DFT results

Within r2SCAN, antifluorite Mg2Sn [No. 225] is found to have a cohesive energy per atom of 2.47 eV per atom.
LuCo3 [No. 166] was studied in r2SCAN, where its cohesive energy per atom equals 4.75 eV per atom.
corundum-type V2O3 [No. 167] was studied in r2SCAN, where its cohesive energy per atom equals 6.23 eV per atom. When V2O3 (R-3c) is measured, the cohesive energy is 6.2 eV per atom (heat of atomization of crystalline solid).
orthorhombic LaFeO3 [Pnma] was studied in r2SCAN, where its cohesive energy per atom equals 6.21 eV per atom.
hcp Zn [P63/mmc] was studied in r²SCAN+rVV10, where its cohesive energy per atom equals 1.68 eV per atom. In experiments on it, the cohesive energy is 131 kJ/mol, or 1.36 eV per atom (heat of sublimation).
Tl-2212 (Tl2Ba2CaCu2O8) was studied in r2SCAN, where its cohesive energy per atom equals 4.41 eV per atom.
Within r2SCAN, Ce2O3 [P-3m1] is found to have a cohesive energy per atom of 6.92 eV per atom.
full-Heusler Pd2HfGa (geometry optimized with r2SCAN) was studied in RPA, where its cohesive energy per atom equals 4.81 eV per atom.
KBO2 [No. 167] was studied in r2SCAN, where its cohesive energy per atom equals 5.65 eV per atom.
Within RPA, ScCl3 [No. 148] (after r2SCAN+rVV10 structural relaxation) is found to have a cohesive energy per atom of 4.25 eV per atom. In the lab, it shows a cohesive energy of 4.45 eV per atom (heats of formation).
Na2Ga2GeS6 [No. 43] was studied in r2SCAN, where its cohesive energy per atom equals 3.64 eV per atom.
Within RPA, anti-La2O3-type Mg3Sb2 (after r2SCAN+rVV10 structural relaxation) is found to have a cohesive energy per atom of 2.45 eV per atom.
B2 TlCl (after r2SCAN+rVV10 structural relaxation) was studied in RPA, where its cohesive energy per atom equals 2.85 eV per atom. In experiments on TlCl (Pm-3m), the cohesive energy is 121.7 kcal/mol, or 2.639 eV per atom.
Within r²SCAN+rVV10, NbRh3 [Pm-3m] is found to have a cohesive energy per atom of 6.64 eV per atom.
Within r2SCAN, Bi6Cu3S10I [Pnma] is found to have a cohesive energy per atom of 3.18 eV per atom.
perovskite BaZrS3 [No. 62] was studied in r²SCAN+rVV10, where its cohesive energy per atom equals 5.65 eV per atom.
Re3B [No. 63] was studied in r2SCAN, where its cohesive energy per atom equals 7.31 eV per atom.
Within r2SCAN, tetragonal EuVO4 [No. 141] is found to have a cohesive energy per atom of 6.02 eV per atom.
Within r²SCAN+rVV10, monoclinic Ag3VO4 is found to have a cohesive energy per atom of 4.50 eV per atom.
Within r²SCAN+rVV10, Rb2CuCl4 [Cmce] is found to have a cohesive energy per atom of 3.27 eV per atom.
monoclinic Cu2GeS3 [Cc] was studied in r2SCAN, where its cohesive energy per atom equals 3.82 eV per atom.
Ba2YInTe5 [Cmc21] was studied in r²SCAN+rVV10, where its cohesive energy per atom equals 4.23 eV per atom.
Cd12Ge17B8O58 [No. 81] was studied in r2SCAN, where its cohesive energy per atom equals 4.93 eV per atom.
Na2In2GeS6 [No. 9] was studied in r²SCAN+rVV10, where its cohesive energy per atom equals 3.65 eV per atom.
Within r²SCAN+rVV10, alpha-ZrSi is found to have a cohesive energy per atom of 6.40 eV per atom.
full-Heusler Ru2TiGe was studied in r2SCAN, where its cohesive energy per atom equals 6.05 eV per atom.
vacancy-ordered double perovskite Rb2TeBr6 was studied in r²SCAN+rVV10, where its cohesive energy per atom equals 2.64 eV per atom.
Within r²SCAN+rVV10, Tl3VS4 [No. 217] is found to have a cohesive energy per atom of 3.76 eV per atom.
MnP-type PdGe [Pnma] (on the r2SCAN structure) was studied in RPA, where its cohesive energy per atom equals 4.15 eV per atom.
Cs2ZnGe3Se8 [P212121] was studied in r2SCAN, where its cohesive energy per atom equals 3.25 eV per atom.
Within r²SCAN+rVV10, orthorhombic YbFeO3 is found to have a cohesive energy per atom of 5.79 eV per atom.
Within r²SCAN+rVV10, InPS4 [No. 82] is found to have a cohesive energy per atom of 3.58 eV per atom.